With PBEsol on HSE06 geometries, we obtain for Ir on Si's site in β-Si3N4 (space group P63/m) (charge -2, spin 1/2, about C1 symmetry, nucleus: N with 2 Si at 1.64 Å and 1 Ir at 2.14 Å, 2.14 Å from the atom with the most spin) (remark: the ground state is unsure) a ¹⁴N isotropic hyperfine coupling constant of 29.4 MHz, a ¹⁴N anisotropic hyperfine constant b (A∥ = a + 2b) of 5.64 MHz, a ¹⁴N nuclear quadrupole coupling constant of -1.52 MHz and a ∫(ρ↑ − ρ↓) dV over the atom's Voronoi cell of 0.120 electrons.
Calculations on a pair made of calcium incorporated on the aluminum sublattice and lithium incorporated on the aluminum sublattice in aluminum nitride (charge 0, spin 1/2, about C1 symmetry, nucleus: N with 4 Al at 1.86 to 1.90 Å, 2.84 Å from the atom with the most spin) with PBEsol on HSE06 geometries yield a ¹⁴N isotropic hyperfine coupling constant of 4.94 MHz, a ¹⁴N anisotropic hyperfine constant b (A∥ = a + 2b) of 1.66 MHz, a ¹⁴N nuclear quadrupole coupling constant of 0.15 MHz and a ∫(ρ↑ − ρ↓) dV over the atom's Voronoi cell of 0.032 electrons.
With PBEsol on HSE06 geometries, we obtain for copper incorporated on the boron sublattice in c-boron nitride (charge -1, spin 1/2, about Cs symmetry, nucleus: N with 3 B at 1.49 to 1.51 Å and 1 Cu at 1.81 Å, 1.81 Å from the atom with the most spin, mean of 2 alike) a ¹⁴N isotropic hyperfine coupling constant of 3.90 MHz, a ¹⁴N anisotropic hyperfine constant b (A∥ = a + 2b) of 5.65 MHz, a ¹⁴N nuclear quadrupole coupling constant of -1.48 MHz and a ∫(ρ↑ − ρ↓) dV over the atom's Voronoi cell of 0.093 electrons.
With DD-PBE0 on HSE06 geometries, we obtain for a pair made of arsenic incorporated on the nitrogen sublattice and calcium incorporated on the gallium sublattice in gallium(III) nitride (charge 0, spin 1/2, about C3v symmetry, nucleus: N with 4 Ga at 1.94 to 1.97 Å, 3.18 Å from the atom with the most spin, mean of 3 alike) a ¹⁴N isotropic hyperfine coupling constant of 7.71 MHz, a ¹⁴N anisotropic hyperfine constant b (A∥ = a + 2b) of 3.16 MHz, a ¹⁴N nuclear quadrupole coupling constant of 0.50 MHz and a ∫(ρ↑ − ρ↓) dV over the atom's Voronoi cell of 0.059 electrons.
Calculations on P on Si's site next to P on Si's site in Si2N2O (space group Cmc21) (charge +1, spin 1/2, about C1 symmetry, nucleus: N with 1 P at 1.67 Å and 2 Si at 1.75 Å, 1.67 Å from the atom with the most spin) with DD-PBE0 on HSE06 geometries (remark: this charge is never the stable one) yield a ¹⁴N isotropic hyperfine coupling constant of 29.2 MHz, a ¹⁴N anisotropic hyperfine constant b (A∥ = a + 2b) of 3.56 MHz, a ¹⁴N nuclear quadrupole coupling constant of -2.95 MHz and a ∫(ρ↑ − ρ↓) dV over the atom's Voronoi cell of 0.069 electrons.